First-principles data

crystal  space group  case  functional  remark  net μ_spin per cell [μ_B]  maximum site-projected spin moment [μ_B]
HgZnC4N4Se4  I-4  B substituting for C, 1 in 8  r2SCAN+rVV10  -  1  0.250
orthorhombic K2CdSn  Cmcm  neutral Sn vacancy, supercell of 32 atoms  r2SCAN+D3(BJ)  doubtful: the moment doesn't fit the electron count, so bands are partly filled on this k-mesh  0.750  0.049
rhombohedral MgCr3VS8  R3m  Sn-on-Cr substitution, 1 out of 6  DFT (r2SCAN)  -  16  3.000
Li4SSe  P4/mmm  P substituting for S, 1 in 4  DFT (LDA)  -  0.956  0.267
trigonal Cd2OS  P3m1  N-on-O substitution, 11.1% N substitution  hybrid DFT (HSE06)  doubtful  0.002  0.001
tetragonal strontium yttrium oxide  I41/amd  K-on-Sr substitution, 1 out of 4  SCAN  -  1  0.168
monoclinic Cd2Zn3S2Te3  Cm  Ga-on-Cd substitution (next to 4 Te), 1 out of 6  r2SCAN+D3(BJ)-ATM  doubtful: the moment doesn't fit the electron count, so bands are partly filled on this k-mesh  0.778  0.174
coesite (silica)  -  Ir-on-Si substitution (site 2 of 2), 1 out of 8  DFT-PBEsol  -  1  0.440